When the reaction OH* + aniline → NHPh* + H2O on a-Al2O3 with a surface OH coverage of 7.2 per nm² (1.11 nm² supercell) is calculated with r²SCAN+rVV10 (remark: one patch of a glass that a learned potential made; the slab has a lower form), the Bader charge of the reacting Al atom at the transition state is 2.58 e, the Bader charge of the reacting O atom at the transition state is -1.30 e, the Bader charge of the reacting N atom at the transition state is -1.43 e and the Bader charge of the reacting H atom at the transition state is 0.56 e.